DFT results

Formula & Case & Functional & Remark & Result \\
\hline
gas-phase reaction SiH2Cl2 + HF → SiHFCl2 + H2 & - & PBE0-D3(BJ) & - & imaginary frequency of the transition state (absolute value) 1087 1/cm; d(F-H) of the breaking bond in the transition state 1.198 Å; d(Si-H) of the breaking bond in the transition state 1.666 Å; TS H-H distance (new bond) 0.981 Å; R$_{TS}$(Si-F) for bond formation 1.906 Å \\
cubic diamond (carbon) & substitutional Y, charge-state-specific ground-state geometry & HSE & the spin is unsure & ε(+1/0) − E$_{VBM}$ at ΔV/V = -1.5% (hydrostatic) 1.166 eV; ε(+1/0) − E$_{VBM}$ at ΔV/V = +1.5% (hydrostatic) 1.149 eV; thermodynamic transition level +1/0 above the valence band edge for -2% biaxial strain on (001), in the most stable defect orientation 1.044 eV; thermodynamic transition level +1/0 above the valence band edge for +2% biaxial strain on (001), in the most stable defect orientation 0.875 eV; thermodynamic transition level (+1/0) relative to the valence band maximum, uniaxial stress along [110] giving -1% strain, energetically preferred orientation 1.109 eV; thermodynamic transition level (+1/0) relative to the valence band maximum, uniaxial stress along [110] giving +1% strain, energetically preferred orientation 1.086 eV \\
polar orthorhombic (Pca21) Hf0.5Zr0.5O2 with Cd on 9.38% of the cation sites and compensating vacancies on 4.69% of the O sites & stress-free, one quasi-random Zr15Hf14Cd3O61 cell, uniform polarization reversal with oxygen crossing the cation planes, through Pbcm & r2SCAN+rVV10 & this method missed its lab check; the polar phase is strongly distorted; a more distorted form of the stress-free polar phase is lower; real films switch at far lower fields & E$_c$,int from the path's maximum slope, forward direction 20.0 MV/cm; E$_c$ (intrinsic, max. path slope, backward) 23.2 MV/cm \\
a vacancy on an outer site of N in free-standing monolayer MoSi2N4 & - & dielectric-dependent range-separated hybrid r2SCAN & such values missed their lab check & ε(0/+) − E$_v$ 0.85 eV; E$_c$ − ε(0/+) 2.00 eV; vacuum-aligned ε(+1/0) -5.17 eV; ε(-/0) − E$_v$ 1.92 eV; E$_c$ − ε(-/0) 0.93 eV; vacuum-aligned ε(0/-1) -4.10 eV \\
gaseous Ni(dmamp)2 & name: bis(1-dimethylamino-2-methyl-2-propoxo)nickel & B2GP-PLYP-D3(BJ)//ωB97X-D3(BJ) & not checked against measurements; spin-contaminated & vertical ionization potential 6.65 eV \\
pair of neutral N and Se atoms in vacuum & lowest state found, V(r)/(Z_1Z_2e²/4πε_0r) & scalar-relativistic r2SCAN & not checked against measurements & screening function at r = 0.9 Å 0.0164; screening function at r = 1 Å 0.0100; screening function at r = 1.1 Å 0.00558; screening function at r = 1.2 Å 0.00255; screening function at r = 1.3 Å 0.000562; screening function at r = 1.4 Å -0.000676 \\
amorphous In-Zn oxide (In:Zn = 5:1) & In atom (bonded to 6 O; 2.73 Å from the defect) at interstitial H (charge -1; as a hydroxyl; nearest metals In at 2.6 Å, In at 2.7 Å, In at 2.8 Å, In at 2.9 Å and In at 2.9 Å) & LAK on r2SCAN geometries & such values missed their lab check, which had only other elements; a learned potential made the glass; it may ionize in a larger cell; metals trap two of the electrons, and in HSE06 such forms are almost never as stable as charge +1; includes a lasting rearrangement of the glass & ¹¹⁵In quadrupolar coupling constant C_Q -338 MHz \\
gaseous Pd(allyl)(NH2) & name: (allyl)(amido)palladium & ωB97M-V//ωB97X-D3(BJ) & - & C 2p contribution to the orbital occupied by the extra electron at the optimized anion geometry 44 %; Pd 4d contribution to the orbital occupied by the extra electron at the optimized anion geometry 35 %; N 2p contribution to the orbital occupied by the extra electron at the optimized anion geometry 13 %; contribution from outside the free atoms' occupied shells to the extra electron's orbital in the optimised anion 4 %; rms radius of the anion orbital holding the extra electron after geometry relaxation 2.1 Å \\
CO$_2$* dissociation to CO* and O* on the Mo/N termination of β-Mo$_2$N(001) & - & rev-vdW-DF2 & not checked against measurements & energy change of the surface reaction, each species adsorbed on its own -0.24 eV \\
2H-aluminium nitride & Cd replacing Al, charge -1, atom: N with 3 Al at 1.83 to 1.84 Å and 1 Cd at 2.17 Å, 2.2 Å from the defect & r2SCAN ΔSCF & such values missed their lab check & N 1s core-electron binding energy shift (ΔCEBE) relative to the pristine lattice -1.19 eV; initial-state contribution to the N 1s core-level shift relative to the perfect crystal -1.00 eV; final-state contribution to the N 1s core-level shift relative to the perfect crystal -0.19 eV \\
P42/nmc tetragonal ZrO$_2$ containing 6.25% cerium on the metal sites & lattice-matched to the polar phase's (001) plane under -1% biaxial strain, own minimum-energy orientation, cation disorder from a single Zr$_{30}$Ce$_2$O$_{64}$ SQS & r2SCAN+rVV10 & not checked against measurements & orientationally averaged ε$_∞$ 5.23 \\
α-quartz SiO2(0001) with 9.7 geminal silanols per nm² & C atom (bonded to 3 H and Al; one of 3 alike) of intact adsorbed AlMe3, coverage 0.70 per nm² & r2SCAN ΔSCF on r2SCAN+rVV10 geometries & not checked against measurements & C 1s CLS (reference: C bonded to 3 H and Al in TMAl gas) -1.16 eV; initial-state contribution to ΔE$_B$(C 1s), referenced to the C site with one Al and 3 H neighbors in Al(CH3)3(g) -0.34 eV; final-state (screening) part of the C 1s shift (relative to C bonded to 3 H and Al in gaseous AlMe3) -0.82 eV \\
N at the coincidence interface of Mo(110) with N-terminated TiN(111) & 1 solute per 0.98 nm², 14:13 surface unit cell match, twist angle 0.8°, TiN strain 0.2% and -2.7% & RPBE & the same calculation in r2SCAN missed its lab check; an idealized interface, with no sites tried inside the TiN; the fracture surfaces are metastable & change in ideal work of separation per segregant atom, Rice-Wang thermodynamic model, segregant on the TiN fracture surface (negative if embrittling) 0.75 eV \\
amorphous mixed oxide of indium, gallium and zinc in the atomic proportions 1:2:1 & In atom (bonded to 6 O; 3.28 Å from the defect) at an O vacancy holding one H (charge -1; as H on metal; the missing O was bonded to 1 In, 2 Ga and 1 Zn; nearest metals Ga at 1.8 Å, In at 2.0 Å, In at 2.2 Å, Zn at 2.5 Å and In at 3.2 Å) & r²SCAN & not checked against measurements; a learned potential made the glass; the structure isn't a minimum in HSE06; metals trap two of the electrons, and in HSE06 such forms are almost never as stable as charge +1; without the cell's charged background, about 0.2 eV higher per unit of positive charge; with the core hole its sign may differ & initial-state In 1s core-level shift (CLS) from the mean In binding energy in the defect-free film -0.27 eV; initial-state contribution to the In 1s binding energy shift, referenced to the same atom with no defect present -0.10 eV \\
free-standing (101) slab of tetragonal (P42/nmc) ZrO$_2$ with 5 cation layers & indexed with a = 3.6 Å, b = 3.6 Å, c = 5.2 Å, coverage of 1 NH$_3$ per 45 Å² on each surface & r2SCAN+rVV10 & not checked against measurements & layer-averaged bond length for cation layer 1 (layer 1 outermost, both faces averaged) 2.144 Å; layer-averaged bond length for cation layer 2 (layer 1 outermost, both faces averaged) 2.154 Å; layer-averaged bond length for cation layer 3 (layer 1 outermost, both faces averaged) 2.158 Å \\
an O vacancy in a stack of amorphous SiO2 between W(110) electrodes with 1.8 more O per nm² & 1.7 Å from the electrode's outer plane at interface 2, at a site bonded to 1 Si + 2 W, 8.8×10¹³ per cm² & r²SCAN & one site in one model; includes a wider rearrangement of the stack; not checked against measurements & formation energy at the Fermi energy of the electrode, using the O$_2$ molecule as the chemical potential reference 4.10 eV; E$_{scav}$(O), this site → interstitial in the electrode interior (negative = exothermic) 4.51 eV; relocation energy of oxygen from this site to the nearest interface (negative if favorable) -0.02 eV \\
interstitial oxygen in amorphous indium gallium zinc oxide (In:Ga:Zn = 3:2:1) & at a site where it rests at charge 0 as a peroxide ion, with O bonded to In at 2.13 Å, and O bonded to In at 2.26 Å, In at 2.36 Å, In at 2.37 Å & DD-PBE0 & a learned potential made the glass; not checked against measurements, and a related check on crystals missed; a single hole may be bound too weakly; one site in one model & correlation energy U including structural relaxation -1.60 eV \\
rutile tin(IV) oxide & Mg replacing Sn, charge -1, spin 1/2, about Cs symmetry, nucleus: Sn with 6 O at 2.01 to 2.14 Å, 2.14 Å from the atom with the most spin & DD-PBE0 on HSE06 geometries & the isotropic part lacks core polarization & isotropic ¹¹⁹Sn hyperfine coupling constant A$_{iso}$ 137 MHz; axial component b of the tin-119 hyperfine tensor (A∥ = A$_{iso}$ + 2b) 5.51 MHz \\
gas-phase reaction SiEtF3 → SiF3 + Et & - & a collision-limit estimate on r2SCAN-D4//PBE0-D3(BJ) & not checked against measurements & log10 of an upper bound on the high-pressure rate constant in s⁻¹ at 200 °C -21.7; log10 of an upper bound on the high-pressure rate constant in s⁻¹ at 300 °C -14.5; log10 of an upper bound on the high-pressure rate constant in s⁻¹ at 400 °C -9.4 \\
CH$_2$NC/Ru(0001) adsorption system & - & rev-vdW-DF2 & - & closest C(ads)–Ru(surf) contact 2.00 Å; closest N(ads)–Ru(surf) contact 2.11 Å; r$_{max}$(C–N), adsorbate-internal bonds 1.35 Å; C–H bond distance in the adsorbate 1.09 Å \\
gas-phase reaction Ru(EtCp)(dmpd) + SiH(NH2)3 → RuH(dmpd) + Si(NH2)3(cyclo[C(CH2CH3)CHCHCHCH]) & second reactant: a molecular model of a hydride on nitride; surface modeled: silicon nitride; dmpd: 2,4-dimethylpentadienyl & r2SCAN-D4//ωB97X-D3(BJ) & not checked against measurements; the saddle lies below the separated products; another of the model's groups binds in the highest saddle, which may lie too low & ΔH‡(298 K) relative to separated reactants on the singlet surface 159.7 kJ mol⁻¹ \\
bare copper(111) & AlCl3 adsorbed, surface cell area 0.88 nm² & optB88-vdW//r2SCAN+rVV10 & not checked against measurements & molecular adsorption energy, E(surface + molecule) − E(surface) − E(molecule) -1.27 eV \\
gas-phase reaction LaCp3(NCMe) → LaCp3 + MeCN & NCMe: acetonitrile & a collision-limit estimate on ωB97M-V//PBE0-D3(BJ) & not checked against measurements & log10 of an upper bound on the high-pressure rate constant in s⁻¹ at 200 °C 9.5; log10 of an upper bound on the high-pressure rate constant in s⁻¹ at 300 °C 10.8; log10 of an upper bound on the high-pressure rate constant in s⁻¹ at 400 °C 11.7 \\
amorphous In-Zn mixed oxide with a molar In-to-Zn ratio of 1:3 & O atom (neighbours Zn at 1.95 Å (which has 3 O), Zn at 1.98 Å (4 O), In at 2.09 Å (5 O), In at 2.13 Å (6 O); 2.78 Å from the defect) at an O vacancy (charge 0; the missing O was bonded to 2 In and 2 Zn; nearest metals Zn at 1.6 Å, In at 2.0 Å, Zn at 2.2 Å, In at 2.6 Å and Zn at 2.7 Å) & LAK on r2SCAN geometries & such values missed their lab check; a learned potential made the glass; it may ionize in a larger cell & C_Q (e²qQ/h) of ¹⁷O 3.91 MHz; quadrupolar asymmetry parameter η$_Q$ 0.42 \\